Computed values

Cu(111) surface carrying 6.1 adsorbed bromine atoms per nm², with no termination before adsorption, removal of one surface atom as CuBr2(g), 0.66 nm² supercell | rev-vdW-DF2//r2SCAN+rVV10 (remark: not checked against measurements; an upper bound) | ΔE_rem (minimum over sites found, any ligands supplied by the surface): 4.55 eV
calcium–tellurium neutral-atom pair in isolation, for the lowest state found, signed by the polarity of the tellurium end | scalar-relativistic r2SCAN | dipole moment with the atoms 2 Å apart: -6.50 D | dipole moment with the atoms 2.2 Å apart: -8.17 D | dipole moment with the atoms 2.4 Å apart: -9.37 D
the reaction W(CH3)6(g) + 2 SiH2I2(g) → WSi2(s) + 6 CH3(g) + 4 HI(g) | optB88-vdW//rev-vdW-DF2 (remark: this method missed its lab check, putting depositions too far uphill) | reaction energy (electronic): 9.27 eV | reaction Gibbs energy at 200 °C with all gaseous species at partial pressures of 1 bar: 3.76 eV | reaction Gibbs energy at 300 °C with all gaseous species at partial pressures of 1 bar: 2.77 eV | reaction Gibbs energy at 400 °C with all gaseous species at partial pressures of 1 bar: 1.79 eV
amorphous Si3N4 with 4.3 NH2 and 4.3 NH per nm², reaction Mo(MeCp)(CO)2(NO) → Mo(MeCp)(CO)(NO)* + CO (Mo(MeCp)(CO)2(NO) = dicarbonyl(methylcyclopentadienyl)(nitrosyl)molybdenum) at a full inhibitor layer of acetylacetone (enol) (bound by Hacac + NH2* → C5H7O2* + NH3; 3.4 per nm²), 1.16 nm² cell | optB88-vdW//r2SCAN+rVV10 (remark: not checked against measurements; from a constrained structure, not a true saddle; its edge-sharing tetrahedra may be unusually reactive; one patch of a glass that a learned potential made; the slab has a lower form) | ΔETS (vs. separated reactants): 3.92 eV | reaction barrier from the adsorbed state: 4.74 eV | ΔETS = ETS(with inhibitor) − ETS(without inhibitor), best site on each surface: 3.66 eV
Σ21 (4-21)[11-2] symmetric tilt grain boundary in L12 Al3Sc | DFT (r2SCAN) | radius of the largest sphere that contains no nucleus: 2.40 Å
GeSi3 (P-4m2, tetragonal), Ga_{Si} defect, ordered alloy, Wyckoff 2g, site coordination 2 Si + 2 Ge, d_avg = 2.38 Å, all Δμ = 0 vs. the pure elements | rev-vdW-DF2 with HSE06 band edges (remark: not checked against measurements) | ΔHf (EF = E_VBM + Eg/2): 0.37 eV | most stable charge state with the Fermi level at midgap: -1 e
hydrogen interstitial (H_i) in the vicinity of the SiO2–4H-SiC(1-100) interface, 0.1 Å into the 4H-SiC from interface 1, bonded to 1 O at charge +1, bonded to 1 O at charge -1 | DFT (r2SCAN) (remark: one site in one model; its depth differs with its charge; the same calculation in HSE06 missed its lab check) | Et − Ev (+1/0), 4H-SiC: 1.49 eV
first transition state in the aqueous cleavage of the Si-N bond of Si(NH2)F2-NH2 (a cluster model of silicon nitride) by F⁻, 3 further explicit waters, etchant at 1 mol/L, associative path; at this point: Si-O forms | ωB97M-V/SMD//B3LYP-D4 | Wiberg index of the scissile Si–N bond to the leaving group: 0.87 | IAO partial charge of the central Si: 1.95 e | leaving N atom charge (IAO): -1.08 e | Wiberg bond index of the forming Si–O bond: 0.06
the gas-phase reaction Si(CH3)3(N(CH3)2) + cyclo[CH2SiH2CH2SiH2] → Si(CH3)3(CH2SiH2CH2SiH2N(CH3)2), second reactant: a molecular model of a carbosilane ring of two Si; surface modeled: a low-k organosilicate | PBE0-D3(BJ)//ωB97X-D3(BJ) (remark: not checked against measurements) | ΔH‡(298 K) relative to separated reactants on the singlet surface: 131.6 kJ/mol
zinc-blende gallium arsenide, B_{Ga} defect, N_defect = 1E+20 cm-3, zero defect charge | PBEsol (partly with r2SCAN force constants) + T-matrix and Boltzmann transport (remark: the same calculation in r2SCAN missed its lab check) | mode-averaged phonon scattering rate at 0.5 THz due solely to defect-induced mass disorder: 0.0094 ns⁻¹ | mode-averaged phonon scattering rate at 1 THz due solely to defect-induced mass disorder: 0.17 ns⁻¹ | mode-averaged phonon scattering rate at 1.5 THz due solely to defect-induced mass disorder: 1.2 ns⁻¹ | mode-averaged phonon scattering rate at 2 THz due solely to defect-induced mass disorder: 6.5 ns⁻¹ | mode-averaged phonon scattering rate at 3 THz due solely to defect-induced mass disorder: 37 ns⁻¹ | mode-averaged phonon scattering rate at 4 THz due solely to defect-induced mass disorder: 8.5 ns⁻¹
Cr3Si-type Mo3Al, r2SCAN-relaxed structure | r2SCAN+SOC | ⟨vF⟩: 5.15 ×10⁵ m/s
clean TiN(100) surface, MoO2Cl2 adsorbed on a full inhibitor layer of diethyl sulfide (bound by Et2S → C2H5S* + C2H5*; 2.2 per nm²), less one molecule per cell,, surface cell area 1.78 nm² | transition-state theory on rev-vdW-DF2//r2SCAN+rVV10 (remark: not checked against measurements; with estimated vibrations) | kB T² d ln k_des/dT for molecular desorption at 400 °C: 3.80 eV | log10 k_des (k_des in s⁻¹) for desorption of the intact molecule at 250 °C: -17.5 | log10 k_des (k_des in s⁻¹) for desorption of the intact molecule at 400 °C: -9.3 | log10 k_des (k_des in s⁻¹) for desorption of the intact molecule at 550 °C: -4.2
Si–O bond-breaking reaction in aqueous OH⁻ etching of SiGe oxide, modeled by the SiF3-OGe(OH)3 cluster, microsolvated by 3 extra waters, 1 mol/L etchant, associative route | LC-ωPBE-D3(BJ)/SMD//B3LYP-D4 (remark: this method missed its lab check; the vibrations don't confirm a saddle) | relative Gibbs energy of TS4 (Si-O bond breaking, 25 °C, separated reactants set to zero): -21.1 kJ/mol
amorphous phase of HfO2, one Kr atom, lowest-energy site in one cell, centered 0.72 Å from the nearest atom of the pristine glass, shortest contact Kr–O 2.62 Å | PBE0-D3(BJ) on r2SCAN+rVV10 geometries (remark: not checked against measurements; a learned potential made the glass; bonds of the glass change) | dissolution energy (referenced to the free gas, negative if favorable): 2.07 eV
amorphous In-Ga-Zn oxide (In:Ga:Zn = 2:2:1), Zn atom (bonded to 4 O at 1.92 to 2.02 Å), defect-free, quenched sample 8 | LAK on r2SCAN geometries (remark: such values missed their lab check; a learned potential made the glass) | ⁶⁷Zn quadrupole coupling constant (C_Q): 15.5 MHz
B4 zinc oxide, N_{O} defect, q = 0, point group Cs, approximately C_3v | RPBE at r2SCAN's lattice | ⟨d(N–Zn)⟩ over 4 Zn neighbors of the defect N: 1.932 Å
gas-phase electron-impact dissociative ionization Ge2H6 + e⁻ → H⁺ + GeH2(GeH3) + 2e⁻ | PBE0-D3(BJ)//ωB97X-D3(BJ) (remark: not checked against measurements) | Eth (thermochemical, 0 K): 16.99 eV
Mo(110) with 0.9×10¹⁴ Cl/cm² on its terrace, etch step *Mo + *Cl → MoCl(g) (the Mo is an adatom, and takes Cl from the terrace), 1.12 nm² supercell | transition-state theory on RPBE//r2SCAN+rVV10 (remark: not checked against measurements; a higher saddle may lie on the way; the products lie above the transition state) | log10[k(25 °C)/s⁻¹] for crossing the barrier: 3.3 | log10[k(250 °C)/s⁻¹] for crossing the barrier: 7.4 | log10[k(600 °C)/s⁻¹] for crossing the barrier: 9.6
gas-phase dissociative ionization e⁻ + HfCl3(NEt2) → HfCl3⁺ + NEt2 + 2 e⁻ | r2SCAN-D4//ωB97X-D3(BJ) (remark: not checked against measurements) | Eth (thermochemical, 0 K): 11.80 eV
gas-phase dissociative ionization e⁻ + ReO(OMe) → ReO⁺ + OCH3 + 2 e⁻ | PBE0-D3(BJ)//ωB97X-D3(BJ) (remark: not checked against measurements; a ground state's spin is unsure) | Eth (thermochemical, 0 K): 12.90 eV
non-crystalline SiO2 with 4.1 surface OH groups per square nanometer, reaction [C4H12NSi]* + Mo(CO)6 → [C4H12NSi]Mo(CO)5* + CO at a full inhibitor layer of bis(dimethylamino)dimethylsilane (bound by SiMe2(NMe2)2 + H* → SiC4H12N* + C2H7N; 2.1 per nm²), less one molecule per cell,, 1.45 nm² slab cell, gas phase at 10 Pa | transition-state theory on optB88-vdW//r2SCAN+rVV10 (remark: not checked against measurements; an unconfirmed saddle; one patch of a glass that a learned potential made; the reference layer relaxed to a lower form; the slab has a lower form; with estimated vibrations) | lg(r_net / s⁻¹) per site, competing pathways excluded, T = 150 °C: -12.7 | lg(r_net / s⁻¹) per site, competing pathways excluded, T = 250 °C: -10.2 | lg(r_net / s⁻¹) per site, competing pathways excluded, T = 350 °C: -8.5
bare Ru(0001) surface, surface Ru atom (bonded to 9 Ru, and to O and Ru of the adsorbate; 0.1 Å above the adsorbate-free surface's top heavy atom; one of 2 alike) beside reacted RuO4 (split into O2Ru (on Ru) and 2 × O (on Ru)), coverage 0.99 × 10¹⁴ cm⁻² | r2SCAN on r2SCAN+rVV10 geometries (remark: other products may be lower) | initial-state Bader charge of Ru (no core hole): 0.18 e | net Bader charge of the core-ionized ruthenium atom, core-hole charge included: -0.13 e
a-In-Zn-O (cation ratio In:Zn = 1:1), Zn atom (bonded to 4 O; 2.62 Å from the defect) (the higher in coupling of 2 such) at interstitial H (charge +1; as a hydroxyl; nearest metals Zn at 2.5 Å, Zn at 2.6 Å, Zn at 2.6 Å, Zn at 2.7 Å and Zn at 2.7 Å) | HSE06 on r2SCAN geometries (remark: such values missed their lab check; a learned potential made the glass; the structure isn't a minimum in HSE06; includes a lasting rearrangement of the glass) | ⁶⁷Zn quadrupole coupling constant (C_Q): 23.5 MHz
a-In–Ga–Zn–O with cation ratio In:Ga:Zn = 5:1:6, O atom (neighbours Zn at 1.94 Å (which has 5 O), In at 2.04 Å (6 O), In at 2.18 Å (4 O); 3.98 Å from the defect) at an O vacancy (charge 0; the missing O was bonded to 2 In, 1 Ga and 1 Zn; nearest metals Ga at 1.6 Å, In at 1.8 Å, Zn at 2.3 Å, In at 2.7 Å and In at 3.5 Å) | DFT (r2SCAN) (remark: not checked against measurements; a learned potential made the glass; with the core hole its sign may differ) | initial-state oxygen 1s core-electron binding energy minus its mean value in the film without defects: -0.29 eV | O 1s binding energy shift without final-state effects, relative to the same atom in the absence of the defect: -0.32 eV
gaseous Mn(CO)5⁺, singlet, cation of: pentacarbonylmanganese | ωB97X-D3(BJ) | net Hirshfeld charge on the Mn atom: 0.16 e | lowest sum of C and O Hirshfeld charges within one carbonyl ligand: 0.13 e | Hirshfeld charge of the most positive CO ligand: 0.18 e
the reaction SiH3CH3* → CH3* + SiH3* on Si-terminated NbSi2(10-12) | rev-vdW-DF2 | dTS(C-Si), breaking bond: 2.25 Å | ν‡ (magnitude of the imaginary frequency, fixed slab): 348 cm^-1 | net Bader charge of the adsorbate at the transition state: -0.64 e | zero-point energy correction to the forward activation energy: -0.05 eV
single adatom of F on a one-layer-thick WSe2 sheet | rev-vdW-DF2 (remark: not checked against measurements) | atomic adsorption energy with respect to the isolated atom (negative means binding): -1.903 eV
the aqueous equilibrium [In(H2O)6]³⁺ + CHN4⁻ ⇌ [In(CHN4)(H2O)5]²⁺ + H2O, ligand, in any protonation state: tetrazolate | PBE0-D3(BJ)/SMD//B3LYP-D4 with no outer waters (remark: the same calculation in ωB97M-V/SMD missed its lab check; the method's mean absolute error on like measurements is 8.8 log units) | binding constant expressed as log10 K at 25 °C: 9.7
*CHC → *CH + *C on δ-Ni2Si(100) (Ni-terminated, cell axes b < a < c) | r2SCAN+rVV10//rev-vdW-DF2 (remark: not checked against measurements) | reaction energy with each species adsorbed separately: 0.68 eV
the gas-phase protolysis Co(CH2CHCH2)(CO)3 + CH3OH → Co(CH3O)(CO)3 + CH3CHCH2 | PW6B95-D3(BJ)//ωB97X-D3(BJ) (remark: the same calculation in ωB97M-V missed its lab check on transition metals' reaction enthalpies) | ΔH of reaction at 298 K: 25.8 kJ/mol
amorphous phase of Ni55W45, spin-degenerate calculation | DFT (r2SCAN) (remark: not checked against measurements; a learned potential made the glass; rough, from one cell) | bulk modulus: 280 GPa
gas-phase dissociation AlMe(hfac) → AlMe + hfac, hfac: hexafluoroacetylacetonato | B2GP-PLYP-D3(BJ)//ωB97X-D3(BJ) (remark: not checked against measurements) | bond dissociation energy at 0 K: 5.41 eV